Simulation summary

| Crystal | Theory | Remark | Energy change of the surface reaction, each species adsorbed on its own [eV] |
|---|---|---|---|
| *CH3C(C)CH + *O → *CH2C(C)CH + *OH on Ru(10-15) | optB88-vdW//rev-vdW-DF2 | not checked against measurements | 0.70 |
| the reaction CH3N(CH)CH2* + O* → CH3N(CH)CH* + OH* on Mo(110) | RPBE//rev-vdW-DF2 | not checked against measurements | 0.75 |